Calculated properties

Crystal & Symmetry & System & Theory & Result \\
\hline
Mg$_2$Zn$_2$S$_3$Se & #156 & - & DFT-PBEsol & lattice constant a 3.927 Å; lattice constant c 12.96 Å \\
spinel tritin tetranitride & #227 & In on the Sn site (4-fold site), 1 of 12 replaced & DFT-PBEsol & lattice constant a 9.065 Å; mean distance from the doped site to its 4 nearest neighbours 2.150 Å; change in volume per atom 0.688 % \\